According to RPBE at r2SCAN's lattice, interstitial Si in α-quartz SiO2 in P3221 (charge +4, C1 symmetry) (remark: further local modes may be missing) has an interatomic distance d_Si–O from the defect Si, averaged over 2 adjacent O atoms of 1.592 Å.

According to DFT (r2SCAN), the Ba_Hf–Si_Hf pair in monoclinic hafnium oxide in P2₁/c, No. 14 (charge state -2, C1 symmetry) has an interatomic distance d_Si–O from the defect Si, averaged over 2 adjacent O atoms of 1.655 Å and a net μ_spin of 0 μ_B.

According to HSE06 at r2SCAN's lattice, the Si_Ga–V_Ga pair in IGZO (InGaZnO₄) in P2/m, No. 10 (ordered rows of Ga and Zn, defect charge -2, C1 point symmetry) has an interatomic distance d_Si–O from the defect Si, averaged over 2 adjacent O atoms of 1.624 Å.